Simulation summary

amorphous InGaZnO4 (cooled at 270 K/ps), O atom (neighbours Ga at 1.91 Å (which has 4 O), Zn at 1.94 Å (3 O), Zn at 2.02 Å (3 O), Zn at 2.21 Å (6 O); 3.03 Å from the defect) at an O vacancy (charge 0; the missing O was bonded to 1 In, 1 Ga and 2 Zn; nearest metals Ga at 1.5 Å, In at 1.9 Å, Zn at 2.2 Å, Zn at 2.5 Å and In at 3.5 Å) by LAK with a full core hole on r2SCAN geometries (remark: such values missed their lab check; a learned potential made the glass) => defect-induced shift of the same atom's O K-edge onset -0.20 eV, E<sub>centroid</sub>(with defect) − E<sub>centroid</sub>(without defect) for the same atom's O K-edge absorption 0.07 eV